Q: What does DD-PBE0 on HSE06 geometries give for Cr on Ga's site in wurtzite GaN (space group P63mc) (charge -1, spin 2, about C3v symmetry, nucleus: Ga with 4 N at 1.92 to 1.97 Å, 3.17 Å from the atom with the most spin, mean of 3 alike) (remark: the isotropic part lacks core polarization)?
A: The isotropic ⁶⁹Ga hyperfine coupling a is 22.0 MHz and the axial ⁶⁹Ga hyperfine coupling b (A∥ = a + 2b) is 0.89 MHz.

Task: estimate the DD-PBE0 on HSE06 geometries result for a Ca dopant on a Ga site in beta-gallium oxide (charge +1, spin 1, on the Ga site with 6 O at a mean 2.00 Å, about C1 symmetry, nucleus: Ga with 4 O at 1.81 to 1.88 Å, 4.99 Å from the atom with the most spin) (remark: the isotropic part lacks core polarization).
Answer: isotropic ⁶⁹Ga hyperfine coupling a -27.9 MHz and axial ⁶⁹Ga hyperfine coupling b (A∥ = a + 2b) -0.36 MHz